Computed values

According to r2SCAN, of the electrons alone, IrSi3As3 [Cm] has a birefringence Δn of 0.282 and a real part of the refractive index of 3.890. According to HSE06, of the electrons alone, at long wavelengths, Rb<sub>3</sub>YF<sub>6</sub> [I4/mmm] has a birefringence Δn of 0.027 and a real part of the refractive index of 1.345. At the r2SCAN, of the electrons alone, at long wavelengths level, PdSi<sub>5</sub>P<sub>4</sub> [I-4] shows a birefringence Δn of 0.016 and a real part of the refractive index of 3.998. According to r2SCAN, of the electrons alone, at long wavelengths, Janus SnSeS [P3m1] has a birefringence Δn of 0.470 and a real part of the refractive index of 2.810.